First-principles data

A neutral Cd monovacancy (V_Cd) in orthorhombic Mg₂Cd₄ZnHgTe₈ (Imm2) (32-atom cell, from the pure elements) was studied in PBE (remark: doubtful), where its defect formation energy equals 2.5 eV. Within rev-vdW-DF2, a neutral B monovacancy (V_B) in monoclinic GaAl₂BN₄ (Pm) (32-atom cell, from the pure elements) (remark: doubtful: a reported test of magnetic order or of stability may not show what is said of it) is found to have a defect formation energy of 4.4 eV. A neutral O vacancy in MgCaO2 (R-3m) (28-atom cell, from the pure elements) was studied in PBE (remark: doubtful: it includes the strain energy of another functional's geometry), where its defect formation energy equals 6.7 eV. Within PET-OMat-S (machine-learned potential), a neutral Pt monovacancy (V_Pt) (site 1 of 2) in tetragonal Pt₃Al (I4/mcm) (32-atom cell, Pt-rich) is found to have a defect formation energy of 1.6 eV. A neutral Se vacancy (site 2 of 3) in Sn4S4Se3Te (P3m1) (36-atom cell, from the pure elements) was studied in PBE+D3(BJ), where its defect formation energy equals 1.3 eV. Within MACE-MPA-0+D3(BJ) (machine-learned potential), a neutral Te monovacancy (V_Te) (next to 1 Bi and 2 Sb) in triclinic BiSb₃Se₃Te₃ (P1) (30-atom cell, from the pure elements) is found to have a defect formation energy of 1.1 eV. Within PET-OMat-S (machine-learned potential), neutral In on the Al site (In_Al) in trigonal Cu₂InAlO₄ (P-3m1) (32-atom cell, from the pure elements) is found to have a defect formation energy of 3.2 eV. Neutral N on the Al site (N_Al) (site 2 of 2) in orthorhombic GaAl₂N₃ (Cmc2₁) (24-atom cell, from the pure elements) was studied in PBE, where its defect formation energy equals 9.0 eV. A neutral O monovacancy (V_O) (site 3 of 4) in monoclinic Mg₅ZnO₆ (P2/m) (24-atom cell, from the pure elements) was studied in MACE-MPA-0 (machine-learned potential), where its defect formation energy equals 6.0 eV. Within r2SCAN, a neutral Li monovacancy (V_Li) in α-LiAlO₂ (64-atom cell, from the pure elements) is found to have a defect formation energy of 5.4 eV. A neutral In-on-Ag antisite (site 1 of 4) in Ag6InSn (Pmm2) (32-atom cell, from the pure elements) was studied in r2SCAN+D3(BJ)-ATM (remark: doubtful), where its defect formation energy equals -0.2 eV. Within PBE, a neutral Mg monovacancy (V_Mg) (site 3 of 4) in tetragonal Mg₇La (P4/mmm) (under +2% of biaxial strain in the (001) plane, 64-atom cell, La-rich) (remark: doubtful: it includes the strain energy of another functional's geometry) is found to have a defect formation energy of 0.2 eV. Neutral Sb on the Nb site (Sb_Nb) in half-Heusler NbFeSb (24-atom cell, from the pure elements) was studied in MS2, where its defect formation energy equals 1.4 eV. Within MACE-MPA-0 (machine-learned potential), a neutral Ba monovacancy (V_Ba) in cubic Ba₂ZrNbO₆ (Fm-3m) (30-atom cell, from the pure elements) is found to have a defect formation energy of 1.9 eV. Within PET-OMat-S (machine-learned potential), a neutral Ti monovacancy (V_Ti) in hexagonal Ti₂BSn (P6₃/mmc) (32-atom cell, from the pure elements) is found to have a defect formation energy of 5.0 eV. A neutral Sn vacancy (site 2 of 2) in SnSi2C3 (P3m1) (36-atom cell, from the pure elements) was studied in MACE-MPA-0 (machine-learned potential), where its defect formation energy equals 3.2 eV.